DFT results

Sr8P5Te [I-4] | r2SCAN+rVV10 | ε_1 at 633 nm: 7.2 | ε_2 at 633 nm: 0.10
Sr3Cr2HfO9 [C2, #5] | r2SCAN+U shifted to the HSE06 gap | refractive index n (λ → ∞): 2.29 | clamped-ion dielectric permittivity ε(∞): 5.26 | refractive index n (λ = 589 nm): 2.51 | static electronic birefringence: 0.262 | birefringence at a wavelength of 589 nm: 0.524 | E_onset (direct absorption, α = 1/μm): 2.66 eV
Na2S2O8 [P-1] | r2SCAN meta-GGA | C11: 53.2 GPa | C12: 21.7 GPa | C13: 28.3 GPa | C22: 54.9 GPa | C23: 23.5 GPa | C33: 74.1 GPa
FeRu2Ir [Pnma, #62], 193Ir Mössbauer parameters | r2SCAN meta-GGA | δ(Ir) relative to metallic Ir: 1.00 mm/s
LuRuB2 [Pnma, #62] | r2SCAN meta-GGA | resistivity–mean free path product along the worst axis: 24.7 ×10⁻¹⁶ Ω m²
Y2CoIr4P3 [P-4m2, #115], 193Ir Mössbauer parameters | r2SCAN meta-GGA | average isomer shift relative to Ir metal: 0.08 mm/s
KCuAuBr6 [P1, #1] | r2SCAN+U+rVV10 | V/N: 31.3 Å³ per atom
Na2TlMnCl6 [R3, #146] | HSE06 hybrid DFT | magnitude of the largest Mn magnetic moment within atomic spheres: 4.42 μB